crystal	system	theory	remark	result
the gas-phase oxidative addition Rh(acac) + HBr → RhH(acac)Br	acac: acetylacetonate	collision theory for hard spheres 5 Å across	not checked against measurements; no saddle was found, and the real rate may be far lower; needs a change of spin, so may be far slower; may be far slower at low pressure	singlet-channel upper bound on log₁₀[k_∞(100 °C)/(cm³ molecule⁻¹ s⁻¹)] -9.5; singlet-channel upper bound on log₁₀[k_∞(200 °C)/(cm³ molecule⁻¹ s⁻¹)] -9.5; singlet-channel upper bound on log₁₀[k_∞(300 °C)/(cm³ molecule⁻¹ s⁻¹)] -9.4; singlet-channel upper bound on log₁₀[k_∞(400 °C)/(cm³ molecule⁻¹ s⁻¹)] -9.4
the gas-phase ligand exchange Ta(CH3)2F3 + Al(CH3)3 → Ta(CH3)3F2 + Al(CH3)2F	-	collision-limit rate theory on PBE0-D3(BJ)//ωB97X-D3(BJ)	not checked against measurements; no saddle was found, and the real rate may be far lower	log10 rate constant (upper bound, cm3 molecule-1 s-1, 100 °C, high-P limit) -9.5; log10 rate constant (upper bound, cm3 molecule-1 s-1, 200 °C, high-P limit) -9.5; log10 rate constant (upper bound, cm3 molecule-1 s-1, 300 °C, high-P limit) -9.5; log10 rate constant (upper bound, cm3 molecule-1 s-1, 400 °C, high-P limit) -9.4
metathesis reaction TiH2Cl2 + BH3 → TiH3Cl + BH2Cl in the gas phase	-	collision-limit rate theory on PBE0-D3(BJ)//ωB97X-D3(BJ)	not checked against measurements; no saddle was found, and the real rate may be far lower; the pair may be trapped as a complex	log10 rate constant (upper bound, cm3 molecule-1 s-1, 100 °C, high-P limit) -23.9; log10 rate constant (upper bound, cm3 molecule-1 s-1, 200 °C, high-P limit) -20.7; log10 rate constant (upper bound, cm3 molecule-1 s-1, 300 °C, high-P limit) -18.6; log10 rate constant (upper bound, cm3 molecule-1 s-1, 400 °C, high-P limit) -17.1
gas-phase ligand exchange YCp3 + Al(CH3)3 → Y(CH3)Cp2 + Al(CH3)2Cp	-	collision-limit rate theory on PW6B95-D3(BJ)//ωB97X-D3(BJ)	not checked against measurements; no saddle was found, and the real rate may be far lower	log10 rate constant (upper bound, cm3 molecule-1 s-1, 100 °C, high-P limit) -24.0; log10 rate constant (upper bound, cm3 molecule-1 s-1, 200 °C, high-P limit) -20.3; log10 rate constant (upper bound, cm3 molecule-1 s-1, 300 °C, high-P limit) -18.0; log10 rate constant (upper bound, cm3 molecule-1 s-1, 400 °C, high-P limit) -16.3
gas-phase ligand exchange ScCp2Cl + GeH4 → ScHCp2 + GeH3Cl	-	collision-limit rate theory on ωB97M-V//ωB97X-D3(BJ)	not checked against measurements; no saddle was found, and the real rate may be far lower	log10 rate constant (upper bound, cm3 molecule-1 s-1, 100 °C, high-P limit) -29.6; log10 rate constant (upper bound, cm3 molecule-1 s-1, 200 °C, high-P limit) -25.1; log10 rate constant (upper bound, cm3 molecule-1 s-1, 300 °C, high-P limit) -22.2; log10 rate constant (upper bound, cm3 molecule-1 s-1, 400 °C, high-P limit) -20.1
the gas-phase ligand exchange Sc(CH3)Br2 + Al(CH3)3 → Sc(CH3)2Br + Al(CH3)2Br	-	collision-limit rate theory on PBE0-D3(BJ)//ωB97X-D3(BJ)	not checked against measurements; no saddle was found, and the real rate may be far lower; the pair may be trapped as a complex	log10 rate constant (upper bound, cm3 molecule-1 s-1, 100 °C, high-P limit) -16.7; log10 rate constant (upper bound, cm3 molecule-1 s-1, 200 °C, high-P limit) -14.9; log10 rate constant (upper bound, cm3 molecule-1 s-1, 300 °C, high-P limit) -13.7; log10 rate constant (upper bound, cm3 molecule-1 s-1, 400 °C, high-P limit) -12.9
metathesis reaction ZrHF3 + BH3 → ZrH2F2 + BH2F in the gas phase	-	collision-limit rate theory on ωB97M-V//ωB97X-D3(BJ)	not checked against measurements; no saddle was found, and the real rate may be far lower; the pair may be trapped as a complex	log10 rate constant (upper bound, cm3 molecule-1 s-1, 100 °C, high-P limit) -19.9; log10 rate constant (upper bound, cm3 molecule-1 s-1, 200 °C, high-P limit) -17.5; log10 rate constant (upper bound, cm3 molecule-1 s-1, 300 °C, high-P limit) -15.9; log10 rate constant (upper bound, cm3 molecule-1 s-1, 400 °C, high-P limit) -14.8
vapour-phase ligand metathesis Al(CH3)F2 + Al(CH3)3 → 2 Al(CH3)2F	-	collision theory for hard spheres 5 Å across	not checked against measurements; no saddle was found, and the real rate may be far lower; the pair may be trapped as a complex	log10 rate constant (upper bound, cm3 molecule-1 s-1, 100 °C, high-P limit) -9.4; log10 rate constant (upper bound, cm3 molecule-1 s-1, 200 °C, high-P limit) -9.4; log10 rate constant (upper bound, cm3 molecule-1 s-1, 300 °C, high-P limit) -9.4; log10 rate constant (upper bound, cm3 molecule-1 s-1, 400 °C, high-P limit) -9.3
the gas-phase protolysis HfF4 + (CH3)3CNH2 → Hf((CH3)3CNH)F3 + HF	-	collision-limit rate theory on PW6B95-D3(BJ)//ωB97X-D3(BJ)	the same calculation in ωB97M-V missed its lab check on rates; no saddle was found, and the real rate may be far lower	log10 rate constant (upper bound, cm3 molecule-1 s-1, 100 °C, high-P limit) -23.3; log10 rate constant (upper bound, cm3 molecule-1 s-1, 200 °C, high-P limit) -20.6; log10 rate constant (upper bound, cm3 molecule-1 s-1, 300 °C, high-P limit) -18.8; log10 rate constant (upper bound, cm3 molecule-1 s-1, 400 °C, high-P limit) -17.5
gas-phase ligand exchange Hf(N(CH3)2)4 + Zn(C2H5)2 → Hf(N(CH3)2)3(C2H5) + Zn(N(CH3)2)(C2H5)	-	collision-limit rate theory on PBE0-D3(BJ)//ωB97X-D3(BJ)	not checked against measurements; no saddle was found, and the real rate may be far lower	log10 rate constant (upper bound, cm3 molecule-1 s-1, 100 °C, high-P limit) -18.9; log10 rate constant (upper bound, cm3 molecule-1 s-1, 200 °C, high-P limit) -16.7; log10 rate constant (upper bound, cm3 molecule-1 s-1, 300 °C, high-P limit) -15.2; log10 rate constant (upper bound, cm3 molecule-1 s-1, 400 °C, high-P limit) -14.2
metathesis reaction TaH2F3 + BH3 → TaH3F2 + BH2F in the gas phase	-	collision-limit rate theory on ωB97M-V//ωB97X-D3(BJ)	not checked against measurements; no saddle was found, and the real rate may be far lower; the pair may be trapped as a complex	log10 rate constant (upper bound, cm3 molecule-1 s-1, 100 °C, high-P limit) -11.1; log10 rate constant (upper bound, cm3 molecule-1 s-1, 200 °C, high-P limit) -10.5; log10 rate constant (upper bound, cm3 molecule-1 s-1, 300 °C, high-P limit) -10.2; log10 rate constant (upper bound, cm3 molecule-1 s-1, 400 °C, high-P limit) -9.9
gas-phase protolysis Co(tmeda)Cl2 + H2O2 → Co(tmeda)(OOH)Cl + HCl	tmeda: tetramethylethylenediamine	collision-limit rate theory on r2SCAN-D4//ωB97X-D3(BJ)	the same calculation in ωB97M-V missed its lab check on rates; no saddle was found, and the real rate may be far lower	log10 rate constant (upper bound, cm3 molecule-1 s-1, 100 °C, high-P limit) -17.6; log10 rate constant (upper bound, cm3 molecule-1 s-1, 200 °C, high-P limit) -15.9; log10 rate constant (upper bound, cm3 molecule-1 s-1, 300 °C, high-P limit) -14.9; log10 rate constant (upper bound, cm3 molecule-1 s-1, 400 °C, high-P limit) -14.1
the gas-phase protolysis ScBrF2 + HF → ScF3 + HBr	-	collision-limit rate theory on CCSD(T)//ωB97X-D3(BJ)	the same calculation in ωB97M-V missed its lab check on rates; no saddle was found, and the real rate may be far lower	log10 rate constant (upper bound, cm3 molecule-1 s-1, 100 °C, high-P limit) -9.4; log10 rate constant (upper bound, cm3 molecule-1 s-1, 200 °C, high-P limit) -9.4; log10 rate constant (upper bound, cm3 molecule-1 s-1, 300 °C, high-P limit) -9.4; log10 rate constant (upper bound, cm3 molecule-1 s-1, 400 °C, high-P limit) -9.4
protolytic ligand substitution of ScBr3(g) with (CH3)3CNH2(g) that produces Sc((CH3)3CNH)Br2(g) and releases HBr(g)	-	collision-limit rate theory on ωB97M-V//ωB97X-D3(BJ)	this method missed its lab check on rates; no saddle was found, and the real rate may be far lower; the pair may be trapped as a complex	log10 rate constant (upper bound, cm3 molecule-1 s-1, 100 °C, high-P limit) -21.9; log10 rate constant (upper bound, cm3 molecule-1 s-1, 200 °C, high-P limit) -19.5; log10 rate constant (upper bound, cm3 molecule-1 s-1, 300 °C, high-P limit) -18.0; log10 rate constant (upper bound, cm3 molecule-1 s-1, 400 °C, high-P limit) -16.9
the gas-phase protolysis InCl3 + H2O2 → In(OOH)Cl2 + HCl	-	collision-limit rate theory on r2SCAN-D4//ωB97X-D3(BJ)	the same calculation in ωB97M-V missed its lab check on rates; no saddle was found, and the real rate may be far lower	log10 rate constant (upper bound, cm3 molecule-1 s-1, 100 °C, high-P limit) -19.8; log10 rate constant (upper bound, cm3 molecule-1 s-1, 200 °C, high-P limit) -17.6; log10 rate constant (upper bound, cm3 molecule-1 s-1, 300 °C, high-P limit) -16.1; log10 rate constant (upper bound, cm3 molecule-1 s-1, 400 °C, high-P limit) -15.1
the gas-phase ligand exchange ScCp2Cl + Al(CH3)3 → Sc(CH3)CpCl + Al(CH3)2Cp	-	collision-limit rate theory on ωB97M-V//ωB97X-D3(BJ)	not checked against measurements; no saddle was found, and the real rate may be far lower	log10 rate constant (upper bound, cm3 molecule-1 s-1, 100 °C, high-P limit) -28.6; log10 rate constant (upper bound, cm3 molecule-1 s-1, 200 °C, high-P limit) -24.4; log10 rate constant (upper bound, cm3 molecule-1 s-1, 300 °C, high-P limit) -21.6; log10 rate constant (upper bound, cm3 molecule-1 s-1, 400 °C, high-P limit) -19.6
gas-phase proton-transfer reaction Ti(NH2)3Br + NH3 → Ti(NH2)4 + HBr	-	collision-limit rate theory on CCSD(T)//ωB97X-D3(BJ)	the same calculation in ωB97M-V missed its lab check on rates; no saddle was found, and the real rate may be far lower	log10 rate constant (upper bound, cm3 molecule-1 s-1, 100 °C, high-P limit) -23.7; log10 rate constant (upper bound, cm3 molecule-1 s-1, 200 °C, high-P limit) -20.6; log10 rate constant (upper bound, cm3 molecule-1 s-1, 300 °C, high-P limit) -18.5; log10 rate constant (upper bound, cm3 molecule-1 s-1, 400 °C, high-P limit) -17.0
the gas-phase protolysis TiH3Cl + H2 → TiH4 + HCl	-	collision-limit rate theory on PW6B95-D3(BJ)//ωB97X-D3(BJ)	the same calculation in ωB97M-V missed its lab check on rates; no saddle was found, and the real rate may be far lower	log10 rate constant (upper bound, cm3 molecule-1 s-1, 100 °C, high-P limit) -37.7; log10 rate constant (upper bound, cm3 molecule-1 s-1, 200 °C, high-P limit) -31.6; log10 rate constant (upper bound, cm3 molecule-1 s-1, 300 °C, high-P limit) -27.6; log10 rate constant (upper bound, cm3 molecule-1 s-1, 400 °C, high-P limit) -24.8
gas-phase abstraction Si(CH3)3(N(CH3)2) + Br → Si(CH3)3(N(CH2)(CH3)) + HBr	-	collision-limit rate theory on CCSD(T)//ωB97X-D3(BJ)	this method's rates of abstraction were about tenfold off measurements; no saddle was found, and the real rate may be far lower	log10 rate constant (upper bound, cm3 molecule-1 s-1, 100 °C, high-P limit) -9.9; log10 rate constant (upper bound, cm3 molecule-1 s-1, 200 °C, high-P limit) -9.6; log10 rate constant (upper bound, cm3 molecule-1 s-1, 300 °C, high-P limit) -9.5; log10 rate constant (upper bound, cm3 molecule-1 s-1, 400 °C, high-P limit) -9.4
gas-phase proton-transfer reaction Zr(OH)2F2 + H2O → Zr(OH)3F + HF	-	collision-limit rate theory on r2SCAN-D4//ωB97X-D3(BJ)	the same calculation in ωB97M-V missed its lab check on rates; no saddle was found, and the real rate may be far lower	log10 rate constant (upper bound, cm3 molecule-1 s-1, 100 °C, high-P limit) -17.0; log10 rate constant (upper bound, cm3 molecule-1 s-1, 200 °C, high-P limit) -15.2; log10 rate constant (upper bound, cm3 molecule-1 s-1, 300 °C, high-P limit) -14.1; log10 rate constant (upper bound, cm3 molecule-1 s-1, 400 °C, high-P limit) -13.3
ligand-exchange reaction GaF3 + Al(N(CH3)2)3 → Ga(N(CH3)2)F2 + Al(N(CH3)2)2F in the gas phase	-	collision theory for hard spheres 5 Å across	not checked against measurements; no saddle was found, and the real rate may be far lower; the pair may be trapped as a complex	log10 rate constant (upper bound, cm3 molecule-1 s-1, 100 °C, high-P limit) -9.6; log10 rate constant (upper bound, cm3 molecule-1 s-1, 200 °C, high-P limit) -9.5; log10 rate constant (upper bound, cm3 molecule-1 s-1, 300 °C, high-P limit) -9.5; log10 rate constant (upper bound, cm3 molecule-1 s-1, 400 °C, high-P limit) -9.5
metathesis reaction ScH2Br + AlH3 → ScH3 + AlH2Br in the gas phase	-	collision-limit rate theory on ωB97M-V//ωB97X-D3(BJ)	not checked against measurements; no saddle was found, and the real rate may be far lower; the pair may be trapped as a complex	log10 rate constant (upper bound, cm3 molecule-1 s-1, 100 °C, high-P limit) -18.8; log10 rate constant (upper bound, cm3 molecule-1 s-1, 200 °C, high-P limit) -16.7; log10 rate constant (upper bound, cm3 molecule-1 s-1, 300 °C, high-P limit) -15.4; log10 rate constant (upper bound, cm3 molecule-1 s-1, 400 °C, high-P limit) -14.5
the gas-phase protolysis ScCp2Cl + CH3OH → Sc(CH3O)Cp2 + HCl	-	collision-limit rate theory on PW6B95-D3(BJ)//ωB97X-D3(BJ)	the same calculation in ωB97M-V missed its lab check on rates; no saddle was found, and the real rate may be far lower	log10 rate constant (upper bound, cm3 molecule-1 s-1, 100 °C, high-P limit) -18.1; log10 rate constant (upper bound, cm3 molecule-1 s-1, 200 °C, high-P limit) -16.5; log10 rate constant (upper bound, cm3 molecule-1 s-1, 300 °C, high-P limit) -15.4; log10 rate constant (upper bound, cm3 molecule-1 s-1, 400 °C, high-P limit) -14.6
the gas-phase protolysis InCl3 + CH3CH(CH3)OH → In(CH3CH(CH3)O)Cl2 + HCl	-	collision-limit rate theory on r2SCAN-D4//ωB97X-D3(BJ)	the same calculation in ωB97M-V missed its lab check on rates; no saddle was found, and the real rate may be far lower	log10 rate constant (upper bound, cm3 molecule-1 s-1, 100 °C, high-P limit) -20.6; log10 rate constant (upper bound, cm3 molecule-1 s-1, 200 °C, high-P limit) -18.5; log10 rate constant (upper bound, cm3 molecule-1 s-1, 300 °C, high-P limit) -17.2; log10 rate constant (upper bound, cm3 molecule-1 s-1, 400 °C, high-P limit) -16.3
reaction Ta(CH3O)5(g) + SiH3N(CH3)2(g) → Ta(N(CH3)2)(CH3O)4(g) + SiH3OCH3(g) (ligand exchange)	-	collision-limit rate theory on PBE0-D3(BJ)//ωB97X-D3(BJ)	not checked against measurements; no saddle was found, and the real rate may be far lower	log10 rate constant (upper bound, cm3 molecule-1 s-1, 100 °C, high-P limit) -11.2; log10 rate constant (upper bound, cm3 molecule-1 s-1, 200 °C, high-P limit) -11.0; log10 rate constant (upper bound, cm3 molecule-1 s-1, 300 °C, high-P limit) -10.8; log10 rate constant (upper bound, cm3 molecule-1 s-1, 400 °C, high-P limit) -10.7
the gas-phase protolysis Co(Me-amd)2 + HCl → Co(Me-amd)Cl + HMe-amd	HMe-amd: N,N'-dimethylacetamidine, Me-amd: N,N'-dimethylacetamidinate	collision theory for hard spheres 5 Å across	not checked against measurements; no saddle was found, and the real rate may be far lower	log10 rate constant (upper bound, cm3 molecule-1 s-1, 100 °C, high-P limit) -9.4; log10 rate constant (upper bound, cm3 molecule-1 s-1, 200 °C, high-P limit) -9.4; log10 rate constant (upper bound, cm3 molecule-1 s-1, 300 °C, high-P limit) -9.3; log10 rate constant (upper bound, cm3 molecule-1 s-1, 400 °C, high-P limit) -9.3
the gas-phase ligand exchange ScBr3 + In(CH3)3 → Sc(CH3)Br2 + In(CH3)2Br	-	collision-limit rate theory on PW6B95-D3(BJ)//ωB97X-D3(BJ)	not checked against measurements; no saddle was found, and the real rate may be far lower; the pair may be trapped as a complex	log10 rate constant (upper bound, cm3 molecule-1 s-1, 100 °C, high-P limit) -14.1; log10 rate constant (upper bound, cm3 molecule-1 s-1, 200 °C, high-P limit) -12.9; log10 rate constant (upper bound, cm3 molecule-1 s-1, 300 °C, high-P limit) -12.2; log10 rate constant (upper bound, cm3 molecule-1 s-1, 400 °C, high-P limit) -11.6
gas-phase elimination of N,N'-dimethylacetamidine from Ir(Me-amd)(CO)2 + CH3OH, forming Ir(CH3O)(CO)2	HMe-amd: N,N'-dimethylacetamidine, Me-amd: N,N'-dimethylacetamidinate	collision-limit rate theory on PBE0-D3(BJ)//ωB97X-D3(BJ)	the same calculation in ωB97M-V missed its lab check on rates; no saddle was found, and the real rate may be far lower	log10 rate constant (upper bound, cm3 molecule-1 s-1, 100 °C, high-P limit) -25.7; log10 rate constant (upper bound, cm3 molecule-1 s-1, 200 °C, high-P limit) -21.9; log10 rate constant (upper bound, cm3 molecule-1 s-1, 300 °C, high-P limit) -19.3; log10 rate constant (upper bound, cm3 molecule-1 s-1, 400 °C, high-P limit) -17.5
metathesis reaction MoH(O)2Cl + BH3 → MoH2(O)2 + BH2Cl in the gas phase	-	collision-limit rate theory on PBE0-D3(BJ)//ωB97X-D3(BJ)	not checked against measurements; no saddle was found, and the real rate may be far lower; the pair may be trapped as a complex	log10 rate constant (upper bound, cm3 molecule-1 s-1, 100 °C, high-P limit) -16.1; log10 rate constant (upper bound, cm3 molecule-1 s-1, 200 °C, high-P limit) -14.6; log10 rate constant (upper bound, cm3 molecule-1 s-1, 300 °C, high-P limit) -13.6; log10 rate constant (upper bound, cm3 molecule-1 s-1, 400 °C, high-P limit) -12.9
gas-phase ligand exchange SnCl2 + SiH3N(CH3)2 → Sn(N(CH3)2)Cl + SiH3Cl	-	collision-limit rate theory on PW6B95-D3(BJ)//ωB97X-D3(BJ)	not checked against measurements; no saddle was found, and the real rate may be far lower	log10 rate constant (upper bound, cm3 molecule-1 s-1, 100 °C, high-P limit) -15.0; log10 rate constant (upper bound, cm3 molecule-1 s-1, 200 °C, high-P limit) -14.0; log10 rate constant (upper bound, cm3 molecule-1 s-1, 300 °C, high-P limit) -13.3; log10 rate constant (upper bound, cm3 molecule-1 s-1, 400 °C, high-P limit) -12.8